crystal; symmetry; theory; volume [Å³ per atom]
CoAg6; #166; MACE-MPA-0 (machine-learned potential); 17.1